Simulation summary

* baddeleyite (ZrO<sub>2</sub>), O self-interstitial (O<sub>i</sub>), μ<sub>tot</sub>(q = 0) = 0 μB, μ<sub>tot</sub>(q = -1) = 1 μB: DD-r²SCAN (remark: a lower electronic state was found; one charge is never the lowest (negative U); from an extrapolated curve; such values missed their lab check) relaxation energy (charge -1, from the geometry of charge 0) 3.91 eV
* SiH<sub>2</sub>I<sub>2</sub>(ad) → SiHI<sub>2</sub>(ad) + H(ad) on Co/Si-terminated CoSi(100) precovered with 5.1 × 10¹⁴ I atoms/cm², simulation cell of 1.17 nm² in the surface plane: RPBE//rev-vdW-DF2 (remark: the layer rearranges into a higher form than its reference, and a lower one may exist; the search may have missed a lower arrangement of the layer; it binds differently on the clean surface; the clean surface's value is doubtful) energy of the transition state less that on the clean surface, both relative to the gas 2.47 eV
* (V_O + 2F) defect near the interface of SiO<sub>2</sub> on the polar surfaces of GaN, interface 2 between GaN (N face, (000-1)) and amorphous SiO<sub>2</sub>, 1.4 Å into the SiO<sub>2</sub>: r²SCAN (remark: one site in one model; includes a wider rearrangement of the stack; not checked against measurements) binding energy (positive if bound) relative to 2 separate atoms of interstitial F 4.2 Å into the amorphous SiO2 (Fermi level at the VBM of GaN) 2.71 eV, binding energy (positive if bound) relative to 2 separate atoms of interstitial F 4.2 Å into the amorphous SiO2 (Fermi level at mid-gap of GaN) 2.71 eV
* amorphous In-Zn oxide (In:Zn = 1:3), O atom (bonded to 1 In and 3 Zn; 3.42 Å from the defect) at an O vacancy (charge +2; the missing O was bonded to 2 In and 1 Zn; nearest metals In at 2.4 Å, In at 2.4 Å, Zn at 2.7 Å, Zn at 3.0 Å and Zn at 3.4 Å): LAK on r²SCAN geometries (remark: such values missed their lab check; a learned potential made the glass) quadrupole coupling C_Q of ¹⁷O 2.41 MHz
* P segregant at the Σ3 (112)[1-10] STGB in bcc W, one segregated atom for every 0.74 nm² of boundary: r²SCAN (remark: only its sign was checked against measurements) Rice-Wang change in the work of separation per solute atom (negative if embrittling) (solute at its most stable site on either fracture surface) -3.20 eV, change in the work of separation per area (solute at its most stable site on either fracture surface) -0.69 J/m²
* Ru (space group P6<sub>3</sub>/mmc), Cu_Ru-O_i pair, pair at 1.86 Å in a cell of 96 lattice sites, no bridging host atoms, 3 Ru in the first shell of O: r²SCAN change in the relaxation volume on pairing -0.9 Å³, largest displacement of a host atom 0.30 Å, Bader charge of Cu 0.26 e, shortest Cu-Ru distance 2.49 Å, displacement of Cu off the lattice site 0.32 Å, Bader charge of O -0.97 e
* Al(CH<sub>3</sub>)<sub>3</sub>I(ads) → Al(CH<sub>3</sub>)<sub>2</sub>I(ads) + CH<sub>3</sub>(ads) on Al/Cu-terminated θ CuAl<sub>2</sub>(101): harmonic transition-state theory on rev-vdW-DF2 (remark: this method missed its lab check on barriers) log10 of the forward rate constant in s⁻¹ (200 °C) 5.2, log10 of the forward rate constant in s⁻¹ (300 °C) 6.5, log10 of the forward rate constant in s⁻¹ (400 °C) 7.5
* hydroxylated α-cristobalite SiO<sub>2</sub>(101) (single silanols, 4.9 OH/nm²), band of the Si-O stretch of O bonded to Hf and Si (mixed with the Hf-O stretch of O bonded to Hf and Si; the higher in wavenumber of 2 such; one mode per cell) at the reacting site after the step Hf-O-H* + SiMe3(NMe2) → Hf-O-SiMe3* + HNMe2 (earlier: HfCl4 binds at O-H and loses Cl as HCl, then H2O replaces the grafted group's Cl with OH, releasing HCl (three times)), lateral cell size 1.6 nm²: r²SCAN+rVV10 (remark: not checked against measurements; the product may have lower forms) infrared intensity (per cell, field normal to the surface) 230 km/mol
* GaSb (F-43m) with Si replacing 1.56% of the Sb atoms (2.7×10²⁰ cm⁻³), neutral dopants in a periodic supercell, undoped r2SCAN+rVV10 lattice parameters: r²SCAN (remark: not checked against measurements) calculated change in the band gap from the dopants' lattice strain alone 0.035 eV
* amorphous GaZnO_x (Ga/Zn = 5/1), O atom (bonded to 3 Ga; 2.87 Å from the defect) at an O vacancy (charge +2; the missing O was bonded to 2 Ga and 1 Zn; nearest metals Ga at 2.0 Å, Ga at 2.1 Å, Zn at 2.5 Å, Ga at 3.6 Å and Zn at 3.7 Å): LAK on r²SCAN geometries (remark: such values missed their lab check; a learned potential made the glass) quadrupole coupling C_Q of ¹⁷O 4.37 MHz
* aqueous H<sub>3</sub>PO<sub>4</sub> etching of the Hf–O bond of Hf(OH)<sub>3</sub>-OTi(OH)<sub>3</sub> (cluster model of doped/mixed HfO<sub>2</sub>), microsolvated by 3 extra waters, 1 mol/L etchant, metal binds the entering ligand first: PBE0-D3(BJ)/SMD//B3LYP-D4 (remark: this method missed its lab check; the metal has fewer neighbors than in many solids, so may react far more easily than its film; the metal may hold too few waters; ωB97M-V's barriers on metals are below measured ones; forms with a further bridge, which can be much lower, were left out) log10 of the Eyring rate per bond in s⁻¹ (25 °C, 1 mol/L of etchant) -0.4
* (010)-oriented YF<sub>3</sub> surface, reaction Y* + 3 F* + 2 SiI4(g) → Y vacancy + YFI2(g) + 2 SiFI3(g) at a top Y atom (originally bonded to 8 F), lateral cell area of 1.66 nm²: r²SCAN+rVV10 (remark: this method missed its lab check on which materials etch) overall reaction energy per atom removed 5.53 eV
* Nb on Sn's site in free-standing monolayer 1T-SnS2: HSE06 highest stable charge 1 e, lowest stable charge -1 e
* a-SrTiO<sub>3</sub>, reaction Ti-O + H2 → Ti-H + H-O of one molecule with one Ti-O bond, for one 1.98 Å Ti–O bond chosen for a low-energy transition state, attacked Ti bonded to 5 O, leaving O bonded to 3 Ti and 1 Sr at 96°, 107° and 156° to that bond: r²SCAN+rVV10 (remark: this method missed its lab check on reaction energies; a learned potential made the glass; other bonds change too; the search is unsure in glasses with a metal; reducing the cations instead may be far more favourable; the attacked bond doesn't fully break) free energy of reaction (each gas at 1 bar, 25 °C) 0.76 eV, free energy of reaction (each gas at 1 bar, 400 °C) 1.26 eV, free energy of reaction (each gas at 1 bar, 900 °C) 1.94 eV
* β-Si<sub>3</sub>N<sub>4</sub>(0001) terminated with 6.0 NH<sub>2</sub>/nm² and 6.0 NH/nm², etch step (*N)2(*NH)Si(NH2) + HCl(g) + H2O(g) → (*N)2(*NH)SiCl + H2O(g) + NH3(g) (HCl replacing NH2, with H2O as the proton's relay), lateral cell area of 1.50 nm²: rev-vdW-DF2//r²SCAN+rVV10 (remark: not checked against measurements; a proton is already shared or passed in the adsorbed state) co-adsorption energy of both molecules before reaction (negative if bound) -1.65 eV
* AlN, Mo-on-Al substitution (MoAl), charge -1, spin 2, about C1 symmetry, nucleus: Al with 4 N at 1.82 to 1.91 Å, 3.21 Å from the atom with the most spin: HSE06 (remark: the isotropic part lacks core polarization) principal ²⁷Al hyperfine value (smallest in size) 5.40 MHz, principal ²⁷Al hyperfine value (middle in size) 6.44 MHz, principal ²⁷Al hyperfine value (largest in size) 7.12 MHz
* CeO<sub>2</sub> (space group Fm-3m), cleavage fracture on (311) planes, fluorite structure, cleaved between atomic layers 0.82 Å apart, both surfaces O-terminated: r²SCAN+rVV10 on r²SCAN geometries (remark: not checked against measurements) rigid work of separation (both faces together, unrelaxed) 6.06 J/m², peak traction (in rigid separation, estimated at r2SCAN's peak opening) 33.2 GPa
* polar orthorhombic (Pca21) Hf0.5Zr0.5O2 with La on 6.25% of the cation sites, Y on 6.25% of the cation sites and compensating vacancies on 3.12% of the O sites, stress-free, one quasi-random Hf14Zr14La2Y2O62 cell: LDA (remark: not checked against measurements) mean optical permittivity 5.18
* AlTi<sub>2</sub>N (space group P6<sub>3</sub>/mmc), MAX-phase structure under uniaxial tensile stress along [2-1-10], lateral and shear stresses relaxed to zero: GGA-PBEsol true tensile stress (at 1% tensile strain) 2.87 GPa, true tensile stress (at 2.5% tensile strain) 6.80 GPa, true tensile stress (at 5% tensile strain) 12.2 GPa, true tensile stress (at 7.5% tensile strain) 16.7 GPa, true tensile stress (at 10% tensile strain) 20.7 GPa, true tensile stress (at 12.5% tensile strain) 24.2 GPa
* an SnS-type monolayer of Si2SeTe (Si and Se above, Si and Te below), relaxed from a polar start: LDA (remark: not checked against measurements; rough, as the gap is nearly or fully closed; another form is lower than the polar one) valence band maximum relative to the vacuum above -3.967 eV, conduction band minimum relative to the vacuum above -3.825 eV
* the reaction N2O* → NO* + N* on Ir(111) precovered with 7.8 CO per nm², 1.03 nm² cell: rev-vdW-DF2 (remark: this method missed its lab check on clean surfaces' barriers; the layer rearranges into a higher form than its reference, and a lower one may exist; the barrier may be too high, as the path starts above the reactants' lowest state) activation barrier from the adsorbed reactant 0.59 eV
* bare Mo(110), C atom (bonded to H and 2 C, and to 2 Mo of the surface; one of 2 alike) of intact adsorbed RuCp2, coverage 0.89 per nm²: RPBE ΔSCF on r²SCAN+rVV10 geometries (remark: not checked against measurements; partly dissociated, with a bond stretched by over 18%) core-level C 1s binding-energy shift (relative to C bonded to H, 2 C and Ru in gaseous RuCp2, after adding the adsorbate-free surface's work function) -1.39 eV
* solid Cr(C8H11N)(CO)3 (C8H11N has SMILES CN(C)c1ccccc1), molecular solid crystallizing in P-1, primitive cell containing 4 formula units: r²SCAN+rVV10//rev-vdW-DF2 (remark: the same calculation in rev-vdW-DF2 missed its lab check on differences between like compounds) static sublimation energy (no vibrations) 129.7 kJ/mol, sublimation enthalpy at 298 K 123.5 kJ/mol
* a-ZrSiO<sub>4</sub>, one Ne atom, lowest-energy site in one cell, centered 2.55 Å from the nearest atom of the pristine glass, shortest contact Ne–O 2.64 Å: PBE0-D3(BJ) on r²SCAN+rVV10 geometries (remark: not checked against measurements; a learned potential made the glass) solution energy (from the free gas, negative if bound) 0.04 eV
* zinc-blende BN, Mg-on-B substitution complexed with H in an interstitial position (Mg<sub>B</sub>–H<sub>i</sub>), charge +1, spin 1/2, about Cs symmetry, nucleus: B with 4 N at 1.52 to 1.57 Å, 1.52 Å from the atom with the most spin: DD-PBE0 on HSE06 geometries (remark: probably depends on the cell's size) isotropic ¹¹B hyperfine coupling a -14.5 MHz, axial ¹¹B hyperfine coupling b (A∥ = a + 2b) -1.10 MHz, quadrupole coupling eQVzz/h of ¹¹B 0.31 MHz, net spin on the atom (in its Voronoi cell) -0.004 electrons
* Al on Si's site near the interface of SiO2 on Si(001), 3.6 Å into the Si from interface 1: HSE06 (remark: one site in one model; shallow levels aren't counted) stable charge with the Fermi level at the VBM of Si 0.00 e, stable charge with the Fermi level at the CBM of Si -1 e
* an O vacancy with added 2 F near the interface of SiO2 on 4H-SiC(11-20), 0.6 Å into the amorphous SiO2 from interface 1: HISS (remark: one site in one model; includes a wider rearrangement of the stack; its rebonding leaves an atom further out short of a bond; not checked against measurements) binding energy (positive if bound) relative to 2 free F atoms (charge +1 before and after) 8.53 eV
* CoCl<sub>2</sub>(10-14) slab with one more CoCl<sub>2</sub> unit, reaction Co(hfac)* + Cl* → CoCl(hfac)(g) at the added Co atom (originally bonded to 4 Cl), lateral cell area of 1.49 nm²: rev-vdW-DF2//r²SCAN+rVV10 (remark: not checked against measurements) desorption energy of the etch product 1.42 eV
* gas-phase formation of WOClF<sub>3</sub> and SiCl<sub>3</sub>F from WOF<sub>4</sub> and SiCl<sub>4</sub> via ligand exchange: transition-state theory with Eckart tunneling on r²SCAN-D4//ωB97X-D3(BJ) (remark: not checked against measurements; part of the path wasn't followed, so the barrier may be higher) log10 of the rate constant in cm³ molecule⁻¹ s⁻¹ (100 °C, high-pressure limit) -25.3, log10 of the rate constant in cm³ molecule⁻¹ s⁻¹ (200 °C, high-pressure limit) -23.1, log10 of the rate constant in cm³ molecule⁻¹ s⁻¹ (300 °C, high-pressure limit) -21.6, log10 of the rate constant in cm³ molecule⁻¹ s⁻¹ (400 °C, high-pressure limit) -20.6
* hydroxylated α-Al<sub>2</sub>O<sub>3</sub>(0001) slab bearing 15.3 bridging OH per square nanometer of surface, gain peak (mostly the O-H stretch of hydrogen-bonded OH bonded to two Al and Hf; the higher in wavenumber of 2 such) in the infrared difference spectrum (after less before, reacting groups only, field normal to the surface, 20 cm-1 line width) of the step O-H* + Hf(OMe)4 → O-Hf(OMe)3* + MeOH, lateral cell size 1.4 nm²: r²SCAN+rVV10 (remark: such values missed their lab check in r2SCAN+rVV10; the product may have lower forms) harmonic wavenumber 3710 cm-1
* Ga atom dissolved interstitially in amorphous TiSi, relaxation started from the biggest holes in the network, averaged over sites: r²SCAN (remark: a learned potential made the glass) Bader charge of Ga (at rest) -0.53 e, Bader volume of Ga (at rest) 16.7 Å³, magnetic moment of Ga (at rest) 0 μB, distance from Ga to its nearest atom (at rest) 2.38 Å
* P-doped amorphous SiO2 (PSG) with eight Si atoms for every P atom (simulation cell Si<sub>32</sub>P<sub>4</sub>O<sub>74</sub>), reaction Si-O + CH3OH → Si-OCH3 + H-O of one molecule with one Si-O bond, at one 1.63 Å bond selected for a low transition-state energy, attacked Si coordinated by 4 O, leaving O by 1 P and 1 Si, Si–O–P angle 155°: rev-vdW-DF2 on r²SCAN+rVV10 geometries (remark: not checked against measurements; the glass is a bond-switching model) energy of the molecule beside the bond before it reacts (relative to the free gas and the empty glass) -0.38 eV